First-principles data

We ran hybrid DFT (HSE06) on interstitial H near the interface of amorphous Al2O3 on ZnO(11-20) (1.9 Å from interface 1 in a-Al₂O₃, bonded to 1 O for q = +1 and to 1 Al for q = -1) (remark: one site in one model; shallow levels aren't counted) and found that its stable charge state q for EF anywhere in the ZnO band gap is 1 e.